| Formula | Space group | Case | Theory | Result |
|---|---|---|---|---|
| Cu$_{2}$CaSiSe$_{3}$Te | #8 | ordered Cm structure with 44% unlike-atom pairs | GGA-PBEsol | V/N 23 A^3/atom |
| Ta$_{8}$Nb | #139 | - | OFR2 | electronic DOS in a window of about ±0.2 eV centered on the Fermi energy 1.384 states/eV per atom |
| AgGe2Te3 | C2/c | -2% biaxial strain in the (010) plane | r2SCAN meta-GGA | V/N 25 A^3/atom |
| In$_{2}$V$_{2}$C | #194 | - | GGA-PBEsol | formation energy from the elements -0.3 eV per atom |